{"formula": "galena (PbS)", "sg": "Fm-3m", "case": "+3% biaxial strain in the (111) plane", "xc": "WC", "energy difference ΔE with respect to the unstrained lattice [meV per atom]": 11.59, "mean in-plane stress σ_∥ (positive = tensile) [GPa]": 2.329}
{"formula": "tetragonal perovskite lead titanium oxide", "case": "-2.4% (001) biaxial strain", "xc": "PET-MAD-S 1.6 (machine-learned potential)", "energy difference ΔE with respect to the unstrained lattice [meV per atom]": 5.492, "mean in-plane stress σ_∥ (positive = tensile) [GPa]": -3.096}
{"formula": "HfSiC2", "sg": "R3m", "case": "+1% uniaxial strain along [0001]", "xc": "optB88-vdW", "energy difference ΔE with respect to the unstrained lattice [meV per atom]": 1.318, "uniaxial tensile stress (negative in compression) [GPa]": 3.227}
{"formula": "zinc-blende ZnS", "sg": "F-43m", "case": "-1.6% uniaxial strain along [111]", "xc": "PBE+D3(BJ)", "energy difference ΔE with respect to the unstrained lattice [meV per atom]": 1.681, "uniaxial tensile stress (negative in compression) [GPa]": -1.609}
{"formula": "common salt", "case": "-0.75% (001) biaxial strain", "xc": "SevenNet-0+D3(BJ) (machine-learned potential)", "energy difference ΔE with respect to the unstrained lattice [meV per atom]": 0.541, "mean in-plane stress σ_∥ (positive = tensile) [GPa]": -0.545}
{"formula": "brucite MgH2O2", "sg": "P-3m1", "case": "+3% biaxial strain in the (0001) plane, other dimensions held", "xc": "DFT (LDA)", "energy difference ΔE with respect to the unstrained lattice [meV per atom]": 8.883, "mean in-plane stress σ_∥ (positive = tensile) [GPa]": 6.351}
{"formula": "rutile germanium oxide", "case": "+1.5% (100) biaxial strain", "xc": "optB86b-vdW", "energy difference ΔE with respect to the unstrained lattice [meV per atom]": 4.605, "mean in-plane stress σ_∥ (positive = tensile) [GPa]": 5.537}
{"formula": "wurtzite beryllium monoxide", "sg": "P63mc", "case": "-0.5% (0001) biaxial strain", "xc": "DFT (r2SCAN)", "energy difference ΔE with respect to the unstrained lattice [meV per atom]": 0.722, "mean in-plane stress σ_∥ (positive = tensile) [GPa]": -2.809}
{"formula": "tetragonal ordered Cd0.5Zn0.5S", "sg": "P-4m2", "case": "+1.2% (001) biaxial strain", "xc": "Stillinger-Weber (force field)", "energy difference ΔE with respect to the unstrained lattice [meV per atom]": 2.484, "mean in-plane stress σ_∥ (positive = tensile) [GPa]": 1.480}
{"formula": "magnesium monoxide", "case": "under biaxial strain of -1.5% in the (001) plane, other dimensions fixed", "xc": "PBE+D3(BJ)", "energy difference ΔE with respect to the unstrained lattice [meV per atom]": 5.605, "mean in-plane stress σ_∥ (positive = tensile) [GPa]": -6.643}
{"formula": "tetragonal Hf2Ge", "sg": "I4/mcm", "case": "-2.4% (001) biaxial strain", "xc": "DFT (PBE)", "energy difference ΔE with respect to the unstrained lattice [meV per atom]": 21.41, "mean in-plane stress σ_∥ (positive = tensile) [GPa]": -7.206}
{"formula": "zinc monoxide", "case": "+0.75% uniaxial strain parallel to [0001]", "xc": "Tersoff (force field)", "energy difference ΔE with respect to the unstrained lattice [meV per atom]": 0.307, "uniaxial tensile stress (negative in compression) [GPa]": 1.140}